Formula  Case  Method  Remark  Result
(001)-oriented polar orthorhombic Hf0.5Zr0.5O2 (space group Pca2_1) between short-circuited (110)-oriented tungsten electrodes  8 cation planes thick, ordered alloy, bcc W strained to fit the film, abrupt single-domain model, polarization counted from cubic fluorite, with 1/2 O removed and 1/2 F added for each outermost cation at its top interface  PBEsol on r2SCAN+rVV10 geometries  not checked against measurements; such voltages were far off in lab checks, mostly with the wrong sign  built-in potential Vbi (n-type Schottky barrier at the top electrode minus that at the bottom, at D = 0) -0.18 V
dissociation of GeI3 into GeI2 and I in the gas phase  -  ωB97M-V//ωB97X-D3(BJ)  not checked against measurements  BDE at 0 K 0.95 eV
the intermediate in the aqueous cleavage of the Si-H bond of Si(OSiH3)(SiH3)2-H (a cluster model of silicon's native oxide) by OH⁻  3 further explicit waters, etchant at 1 mol/L, associative path; at this point: adduct  ωB97M-V/SMD//B3LYP-D4  -  Si(central)–H(leaving) Wiberg index 0.90; q_IAO(central Si) 0.72 e; q_IAO(leaving H) -0.17 e
rearranged form of α-cristobalite SiO2(101) with NH2  recoil ejection of NH2 from the surface, 6.516 eV center-of-mass recoil of NH2 along the outward normal, with its N atom 0.89 Å below the highest atom and 1 N-Si bond to the substrate, cell area 1.63 nm², T = 0 K, one trajectory  r2SCAN molecular dynamics  -  normal kinetic energy of NH2 at 6.23 fs 4.80 eV; normal kinetic energy of NH2 at 14.63 fs 2.45 eV; normal kinetic energy of NH2 at 24.56 fs 1.18 eV; normal kinetic energy of NH2 at 39.56 fs 0.75 eV; normal kinetic energy of NH2 at 58.04 fs 0.57 eV